Calculated properties

1. 2H-copper gallium oxide, (10-10) facet, slab thickness = 10.2 Å: LDA ionization energy 5.35 eV